Calculated properties

formula; space group; expt.; theory; result
Tl4SnSBr4; Pm; -; r²SCAN+rVV10; "density 7.16 g/cm³; energy above competing phases 77 meV/atom; cohesive energy 2.98 eV/atom"
CsCuBr2; I-42d; -; r2SCAN; "density 4.58 g/cm³; energy above competing phases 47 meV/atom; cohesive energy 2.99 eV/atom"
KRh2Sb2; I4/mmm; -; r²SCAN+rVV10; "density 6.60 g/cm³; energy above competing phases -19 meV/atom; cohesive energy 4.16 eV/atom; states at Fermi level 0.34 per eV per atom"
CsNbTeO6; Imma; -; r2SCAN; "density 5.41 g/cm³; energy above competing phases -82 meV/atom; cohesive energy 5.02 eV/atom"
CuAlS2; P3m1; CuAlS2 (chalcopyrite, I-42d): density 3.47 g/cm³; r2SCAN; "density 3.91 g/cm³; energy above competing phases 138 meV/atom; cohesive energy 4.18 eV/atom"
A-site-ordered perovskite LaMn3Cr4O12; -; -; r²SCAN+U; "density 5.75 g/cm³; energy above competing phases -13 meV/atom"
SrCaSn; Pnma; -; r2SCAN; "density 3.90 g/cm³; energy above competing phases -48 meV/atom; cohesive energy 3.19 eV/atom"
ZrBe2Si2; P-3m1; -; r2SCAN; "density 3.73 g/cm³; energy above competing phases 230 meV/atom; cohesive energy 4.78 eV/atom; states at Fermi level 0.18 per eV per atom"